Computed values

1. ordered GeTe0.75Se0.25 (space group P6_3mc): Boltzmann equation in r2SCAN+rVV10 relative coherence contribution to the lattice thermal conductivity at room temperature (BTE, r2SCAN) 8.68 %, ratio of maximum to minimum directional lattice thermal conductivity at room temperature from the Boltzmann transport equation with the r2SCAN functional 5.64, κ_lat along the lowest-conductivity axis (T = 300 K, BTE, r²SCAN) 0.82 W/m·K, average phonon broadening relative to mode frequency at room temperature from the BTE with the r2SCAN functional 1.53 %, direction-averaged lattice contribution to the thermal conductivity at room temperature from Boltzmann transport theory at the r2SCAN level 3.35 W/m·K
2. Ag2HgSiTe4 (space group Pmn2_1): Boltzmann equation in r2SCAN relative coherence contribution to the lattice thermal conductivity at room temperature (BTE, r2SCAN) 18.89 %, ratio of maximum to minimum directional lattice thermal conductivity at room temperature from the Boltzmann transport equation with the r2SCAN functional 1.32, κ_lat along the lowest-conductivity axis (T = 300 K, BTE, r²SCAN) 0.42 W/m·K, average phonon broadening relative to mode frequency at room temperature from the BTE with the r2SCAN functional 7.07 %, direction-averaged lattice contribution to the thermal conductivity at room temperature from Boltzmann transport theory at the r2SCAN level 0.50 W/m·K
3. NiAs-type magnesium selenide: Boltzmann equation in r2SCAN+rVV10 relative coherence contribution to the lattice thermal conductivity at room temperature (BTE, r2SCAN) 3.00 %, ratio of maximum to minimum directional lattice thermal conductivity at room temperature from the Boltzmann transport equation with the r2SCAN functional 1.45, κ_lat along the lowest-conductivity axis (T = 300 K, BTE, r²SCAN) 4.70 W/m·K, average phonon broadening relative to mode frequency at room temperature from the BTE with the r2SCAN functional 2.57 %, average lattice thermal conductivity at room temperature (r2SCAN+rVV10) 5.4 W/m·K
4. B3 beryllium sulfide: Boltzmann equation in r2SCAN relative coherence contribution to the lattice thermal conductivity at room temperature (BTE, r2SCAN) 0.50 %, ratio of maximum to minimum directional lattice thermal conductivity at room temperature from the Boltzmann transport equation with the r2SCAN functional 1.00, κ_lat along the lowest-conductivity axis (T = 300 K, BTE, r²SCAN) 149.78 W/m·K, average phonon broadening relative to mode frequency at room temperature from the BTE with the r2SCAN functional 0.31 %, mean phonon thermal conductivity at room temperature calculated with the r2SCAN functional 150.0 W/m·K
5. Bi2TeS2 (space group R3m): Boltzmann equation in r2SCAN+rVV10 relative coherence contribution to the lattice thermal conductivity at room temperature (BTE, r2SCAN) 10.13 %, ratio of maximum to minimum directional lattice thermal conductivity at room temperature from the Boltzmann transport equation with the r2SCAN functional 2.56, κ_lat along the lowest-conductivity axis (T = 300 K, BTE, r²SCAN) 0.83 W/m·K, average phonon broadening relative to mode frequency at room temperature from the BTE with the r2SCAN functional 4.61 %, direction-averaged lattice contribution to the thermal conductivity at room temperature from Boltzmann transport theory at the r2SCAN level 1.69 W/m·K
6. PbSn2GeTe4 (space group Cm): Boltzmann equation in r2SCAN+rVV10 relative coherence contribution to the lattice thermal conductivity at room temperature (BTE, r2SCAN) 29.84 %, ratio of maximum to minimum directional lattice thermal conductivity at room temperature from the Boltzmann transport equation with the r2SCAN functional 1.35, κ_lat along the lowest-conductivity axis (T = 300 K, BTE, r²SCAN) 0.87 W/m·K, average phonon broadening relative to mode frequency at room temperature from the BTE with the r2SCAN functional 3.22 %, direction-averaged lattice contribution to the thermal conductivity at room temperature from Boltzmann transport theory at the r2SCAN level 1.03 W/m·K
7. Ag2CuAsS4 (space group Pc): Boltzmann equation in r2SCAN relative coherence contribution to the lattice thermal conductivity at room temperature (BTE, r2SCAN) 33.00 %, ratio of maximum to minimum directional lattice thermal conductivity at room temperature from the Boltzmann transport equation with the r2SCAN functional 1.29, κ_lat along the lowest-conductivity axis (T = 300 K, BTE, r²SCAN) 0.38 W/m·K, average phonon broadening relative to mode frequency at room temperature from the BTE with the r2SCAN functional 6.70 %, mean phonon thermal conductivity at room temperature calculated with the r2SCAN functional 0.44 W/m·K
8. Cd2OTe (space group I-42d): Boltzmann equation in r2SCAN relative coherence contribution to the lattice thermal conductivity at room temperature (BTE, r2SCAN) 3.94 %, average phonon broadening relative to mode frequency at room temperature from the BTE with the r2SCAN functional 2.04 %
9. LuCuO2 (space group Pnma): Boltzmann equation in r2SCAN relative coherence contribution to the lattice thermal conductivity at room temperature (BTE, r2SCAN) 2.51 %, ratio of maximum to minimum directional lattice thermal conductivity at room temperature from the Boltzmann transport equation with the r2SCAN functional 1.83, lattice thermal conductivity along the least conductive direction at room temperature (r2SCAN) 5.40 W/m·K, average phonon broadening relative to mode frequency at room temperature from the BTE with the r2SCAN functional 1.44 %, direction-averaged lattice contribution to the thermal conductivity at room temperature from Boltzmann transport theory at the r2SCAN level 7.37 W/m·K
10. Ca3Hg3Sb4 (space group Cmc2_1): Boltzmann equation in r2SCAN relative coherence contribution to the lattice thermal conductivity at room temperature (BTE, r2SCAN) 39.45 %, average phonon broadening relative to mode frequency at room temperature from the BTE with the r2SCAN functional 6.26 %
11. DySi3O (space group P21/m): Boltzmann equation in r2SCAN+rVV10 relative coherence contribution to the lattice thermal conductivity at room temperature (BTE, r2SCAN) 2.42 %, maximum-to-minimum directional phonon thermal conductivity ratio at room temperature from vdW-corrected r²SCAN 8.3, lattice thermal conductivity along the least conductive direction at room temperature (dispersion-corrected r2SCAN) 2.29 W/m·K, mean relative phonon linewidth at room temperature (dispersion-corrected r2SCAN) 0.8 %, direction-averaged lattice contribution to the thermal conductivity at room temperature from Boltzmann transport theory at the r2SCAN level 10.66 W/m·K
12. olivine-type Mg2GeSe4: Boltzmann equation in r2SCAN relative coherence contribution to the lattice thermal conductivity at room temperature (BTE, r2SCAN) 9.00 %, ratio of maximum to minimum directional lattice thermal conductivity at room temperature from the Boltzmann transport equation with the r2SCAN functional 1.97, κ_lat along the lowest-conductivity axis (T = 300 K, BTE, r²SCAN) 1.90 W/m·K, average phonon broadening relative to mode frequency at room temperature from the BTE with the r2SCAN functional 2.40 %, direction-averaged lattice contribution to the thermal conductivity at room temperature from Boltzmann transport theory at the r2SCAN level 2.75 W/m·K
13. AgCd2AlS4 (space group I-42m): Boltzmann equation in r2SCAN relative coherence contribution to the lattice thermal conductivity at room temperature (BTE, r2SCAN) 4.03 %, ratio of maximum to minimum directional lattice thermal conductivity at room temperature from the Boltzmann transport equation with the r2SCAN functional 1.08, lattice thermal conductivity along the least conductive direction at room temperature (r2SCAN) 2.10 W/m·K, average phonon broadening relative to mode frequency at room temperature from the BTE with the r2SCAN functional 2.53 %, direction-averaged lattice contribution to the thermal conductivity at room temperature from Boltzmann transport theory at the r2SCAN level 2.23 W/m·K
14. Mg2Pt3O8 (space group R-3m): Boltzmann equation in r2SCAN relative coherence contribution to the lattice thermal conductivity at room temperature (BTE, r2SCAN) 1.63 %, ratio of maximum to minimum directional lattice thermal conductivity at room temperature from the Boltzmann transport equation with the r2SCAN functional 2.21, κ_lat along the lowest-conductivity axis (T = 300 K, BTE, r²SCAN) 11.73 W/m·K, average phonon broadening relative to mode frequency at room temperature from the BTE with the r2SCAN functional 1.38 %, mean phonon thermal conductivity at room temperature calculated with the r2SCAN functional 21.2 W/m·K
15. La2MoO6 (space group I41/acd): Boltzmann equation in r2SCAN relative coherence contribution to the lattice thermal conductivity at room temperature (BTE, r2SCAN) 17.79 %, ratio of maximum to minimum directional lattice thermal conductivity at room temperature from the Boltzmann transport equation with the r2SCAN functional 1.43, κ_lat along the lowest-conductivity axis (T = 300 K, BTE, r²SCAN) 2.41 W/m·K, average phonon broadening relative to mode frequency at room temperature from the BTE with the r2SCAN functional 3.05 %, direction-averaged lattice contribution to the thermal conductivity at room temperature from Boltzmann transport theory at the r2SCAN level 3.10 W/m·K